Simulation summary

Ba2YSbO6 (R-3, #148) by GAM → shear modulus (Hill average) 76.82 GPa, Young's modulus (Hill average) 191.3 GPa, elastic constant C11 226.0 GPa, elastic constant C12 73.27 GPa, elastic constant C13 76.12 GPa
KRb3Cl4F4 (Amm2, #38) by PET-MAD-S 1.6 (machine-learned potential) → shear modulus (Hill average) 8.25 GPa, Young's modulus (Hill average) 22.17 GPa, highest zone-centre vibration of the computed cell 441.5 cm⁻¹, energy of mixing from RbClF and KClF in the I4/mmm structure 4.372 meV/atom, Poisson's ratio (Hill average) 0.344, longitudinal speed of sound in a polycrystal 3.429 km/s
CaAuZn2Sn (I4mm, #107) by SevenNet-l3i5 (machine-learned potential) → shear modulus (Hill average) 7.78 GPa, Young's modulus (Hill average) 22.24 GPa, elastic constant C11 55.48 GPa, elastic constant C12 45.08 GPa, elastic constant C13 50.28 GPa, elastic constant C33 84.70 GPa
Mo4As7P (P3m1, #156) by PET-OMAD-S (machine-learned potential) → shear modulus (Hill average) 36.49 GPa, Young's modulus (Hill average) 97.70 GPa, highest zone-centre vibration of the computed cell 416.5 cm⁻¹, energy of mixing from MoAs2 and MoP2 in the P-6m2 structure 0.820 meV/atom, Poisson's ratio (Hill average) 0.339, longitudinal speed of sound in a polycrystal 4.572 km/s
CsCuF5 (Immm, #71) by PET-MAD-S 1.6 (machine-learned potential) → shear modulus (Hill average) 13.31 GPa, Young's modulus (Hill average) 34.23 GPa, Poisson's ratio (Hill average) 0.286, longitudinal speed of sound in a polycrystal 3.221 km/s, transverse speed of sound in a polycrystal 1.763 km/s, elastic Debye temperature 231.5 K
Li4OBrI (I4mm) by GGA-PBEsol → shear modulus (Hill average) 18.82 GPa, Young's modulus (Hill average) 46.14 GPa, elastic constant C11 68.34 GPa, elastic constant C12 18.28 GPa, elastic constant C13 16.89 GPa
HfTaO4 (I4_1md, #109) by PET-OMat-S (machine-learned potential) → shear modulus (Hill average) 87.92 GPa, Young's modulus (Hill average) 233.6 GPa, elastic constant C11 448.8 GPa, elastic constant C12 51.81 GPa, elastic constant C13 170.2 GPa, elastic constant C33 360.0 GPa
TlZrS2Cl (P2_1/m, #11) by HISS → shear modulus (Hill average) 12.25 GPa, Young's modulus (Hill average) 32.43 GPa, highest zone-centre vibration of the computed cell 339.4 cm⁻¹, Poisson's ratio (Hill average) 0.324, longitudinal speed of sound in a polycrystal 3.112 km/s, transverse speed of sound in a polycrystal 1.589 km/s
CaYPd4Mg2 (P-6m2, #187) by MACE-MPA-0 (machine-learned potential) → shear modulus (Hill average) 28.32 GPa, Young's modulus (Hill average) 73.46 GPa, elastic constant C11 104.5 GPa, elastic constant C12 48.40 GPa, elastic constant C13 40.81 GPa, elastic constant C33 80.23 GPa
AgHg2InSe2S2 (Cm) by GGA-PBEsol → shear modulus (Hill average) 13.73 GPa, Young's modulus (Hill average) 37.71 GPa, highest zone-centre vibration of the computed cell 279.7 cm⁻¹, energy of mixing from AgHg2InS4 and AgHg2InSe4 in the Cm structure 10.84 meV/atom, Poisson's ratio (Hill average) 0.373, longitudinal speed of sound in a polycrystal 3.180 km/s
CaZnVO4 (Imma) by PET-OMat-S (machine-learned potential) → shear modulus (Hill average) 39.40 GPa, Young's modulus (Hill average) 100.7 GPa, highest zone-centre vibration of the computed cell 701.0 cm⁻¹, Poisson's ratio (Hill average) 0.278, longitudinal speed of sound in a polycrystal 5.604 km/s, transverse speed of sound in a polycrystal 3.108 km/s
Hf2MoVN2 (Pm, #6) by SevenNet-l3i5 (machine-learned potential) → shear modulus (Hill average) 78.55 GPa, Young's modulus (Hill average) 211.2 GPa, Poisson's ratio (Hill average) 0.344, longitudinal speed of sound in a polycrystal 5.463 km/s, transverse speed of sound in a polycrystal 2.661 km/s, elastic Debye temperature 375.9 K
Si3GeSn2 (I-4m2, #119) by GFN1-xTB (tight binding) → shear modulus (Hill average) 27.39 GPa, Young's modulus (Hill average) 72.76 GPa, elastic constant C11 112.0 GPa, elastic constant C12 42.17 GPa, elastic constant C13 57.90 GPa, elastic constant C33 95.79 GPa
Ca6HfS8 (Fm-3m) by PET-OMat-S (machine-learned potential) → shear modulus (Hill average) 33.88 GPa, Young's modulus (Hill average) 83.42 GPa, elastic constant C11 107.8 GPa, elastic constant C12 23.63 GPa, elastic constant C44 29.31 GPa, Poisson's ratio (Hill average) 0.231
Co2Mn3O8 (P6_3mc, #186) by SevenNet-l3i5 (machine-learned potential) (remark: not the ground state) → shear modulus (Hill average) 40.37 GPa, Young's modulus (Hill average) 108.9 GPa, elastic constant C11 219.9 GPa, elastic constant C12 108.2 GPa, elastic constant C13 79.76 GPa, elastic constant C33 143.0 GPa
YZr2B6 (P6/mmm, #191) by MACE-MPA-0 (machine-learned potential) → shear modulus (Hill average) 193.0 GPa, Young's modulus (Hill average) 452.8 GPa, elastic constant C11 486.4 GPa, elastic constant C12 66.16 GPa, elastic constant C13 133.9 GPa, elastic constant C33 437.6 GPa